Computed values

Q: What does DFT-r2SCAN give for vanadium on a carbon site at a coherent twin boundary (CTB) on (111) in carbon (#227) (charge +1) (remark: the charge may not stay on the guest)?
A: The magnetic moment of V (on the site nearest the fault plane) is 0.11 μB.

Q: What does RPBE on r²SCAN geometries give for V on Ta's site in TaB2 (P6/mmm)?
A: The magnetic moment of V is 0.61 μB.

Q: What does optB86b-vdW on r²SCAN geometries give for vacancy-mediated vanadium diffusion in niobium trialuminide (#139) (on Al's site, paired with a vacancy of Al)?
A: The magnetic moment of V (at the transition state) is 0 μB.

Q: What does DFT-r2SCAN give for vacancy-mediated vanadium diffusion in tantalum hemicarbide (#164) (on Ta's site, paired with a vacancy of Ta)?
A: The magnetic moment of V (at the transition state) is 0 μB, the relaxation volume (at the transition state) is -6.7 Å³ and the shortest V-C distance (at the transition state) is 2.01 Å.